First-principles data

1. rhombohedral InAu<sub>6</sub> (space group R-3): HSE06 density of states within about 0.2 eV of the Fermi level 0.252 states/eV per atom
2. tetragonal WP (tungsten phosphide) (space group I4<sub>1</sub>md): PBEsol density of states within about 0.2 eV of the Fermi level 0.529 states/eV per atom, mean Fermi velocity 4.828 10⁵ m/s
3. Co3CuNi4 (space group P4/mmm): r2SCAN density of states within about 0.2 eV of the Fermi level 0.763 states/eV per atom, spin polarisation near the Fermi level -59.30 %, largest spin moment on one atom 1.994 μB
4. tetragonal Bi<sub>2</sub>Cd<sub>4</sub>O (space group I4/mmm), keeping the Ca<sub>4</sub>Bi<sub>2</sub>O lattice: mBEEF density of states within about 0.2 eV of the Fermi level 0.408 states/eV per atom
5. hexagonal HfTe<sub>2</sub> (hafnium ditelluride) (space group P6<sub>3</sub>mc), +0.8% isotropic strain within the (0001) plane: r2SCAN+D3(BJ) density of states within about 0.2 eV of the Fermi level 0.158 states/eV per atom, energy relative to the unstrained cell 0.959 meV/atom, mean in-plane stress, positive in tension 0.702 GPa
6. TaWHf2C4 (space group C2/m): PBEsol density of states within about 0.2 eV of the Fermi level 0.309 states/eV per atom, shear modulus (Hill average) 217.1 GPa, Young's modulus (Hill average) 527.5 GPa, Poisson's ratio (Hill average) 0.215, longitudinal speed of sound in a polycrystal 6.499 km/s, transverse speed of sound in a polycrystal 3.916 km/s
7. cubic AlPtNiRu (space group F-43m): SOGGA density of states within about 0.2 eV of the Fermi level 1.434 states/eV per atom, mean Fermi velocity 1.645 10⁵ m/s
8. monoclinic PtPd<sub>5</sub>La<sub>2</sub>Si (space group Cm), keeping the Y<sub>2</sub>Pd<sub>5</sub>PtSi lattice: vdW-DF-cx density of states within about 0.2 eV of the Fermi level 0.374 states/eV per atom
9. hexagonal GeSe (germanium selenide) (space group P6<sub>3</sub>/mmc), -1.2% isotropic strain within the (10-10) plane: HISS density of states within about 0.2 eV of the Fermi level 0.025 states/eV per atom, energy relative to the unstrained cell 2.331 meV/atom, mean in-plane stress, positive in tension -1.419 GPa
10. trigonal Ag<sub>4</sub>Au<sub>5</sub>Sb (space group P3m1), external pressure of 8 GPa: SOGGA density of states within about 0.2 eV of the Fermi level 0.265 states/eV per atom
11. hexagonal NiTiGe (space group P-62m), (10-10) in-plane biaxial strain of +1.6%, no out-of-plane cell relaxation: PBEsol density of states within about 0.2 eV of the Fermi level 0.703 states/eV per atom, energy relative to the unstrained cell 8.017 meV/atom, mean in-plane stress, positive in tension 5.860 GPa
12. MgHg2ZnO4 (space group Pmm2), on the lattice of MgCd2ZnO4: HSE06+D3(BJ) density of states within about 0.2 eV of the Fermi level 0.060 states/eV per atom
13. Zr2RhCu3Al2 (space group P3m1): PBEsol density of states within about 0.2 eV of the Fermi level 0.587 states/eV per atom
14. Ag2O (space group R-3m): PBEsol density of states within about 0.2 eV of the Fermi level 0.721 states/eV per atom
15. Pt2Se3 (space group Cmcm): rev-vdW-DF2 density of states within about 0.2 eV of the Fermi level 0.288 states/eV per atom
16. trigonal HfTa<sub>2</sub>S<sub>2</sub>Se<sub>4</sub> (space group P3m1), external pressure of 3 GPa: r2SCAN+D3(BJ) density of states within about 0.2 eV of the Fermi level 0.537 states/eV per atom